Computed values

Crystal & Space group & Functional & E$_f$ [eV atom⁻¹] \\
\hline
Pt$_4$Zn$_7$Ga & #2 & r²SCAN & -0.43 \\
YSc2Rh & Immm & r²SCAN & -0.49 \\
CuMnFe4O8 & F-43m & r2SCAN+U & -1.58 \\
Sc$_4$CuAu$_3$ & #166 & r²SCAN & -0.71 \\
K$_2$InTiCl$_6$ & #2 & r2SCAN+U+rVV10 & -1.84 \\
Rb$_3$TiF$_7$ & #127 & r²SCAN & -3.41 \\
Y$_4$In$_5$ & #193 & r²SCAN & -0.53 \\
CsCaUBr$_6$ & #163 & r2SCAN+U & -2.04 \\